DFT results

rock-salt CsCl (Fm-3m) by PBE+D3(BJ) => static dielectric constant 5.8; vs measured: CsCl (Pm-3m): static permittivity = 7.2 (infrared reflectivity oscillator fit)